Simulation summary

Task: estimate the rev-vdW-DF2 result for AlHBr on the (110) surface of tungsten (remark: some starts fell apart, so it may be short-lived).
Answer: shortest bond from adsorbate Al to surface W 2.60 Å, shortest bond from adsorbate H to surface W 1.82 Å, Al-Br bond length within the adsorbate 2.26 Å and Al-H bond length within the adsorbate 1.80 Å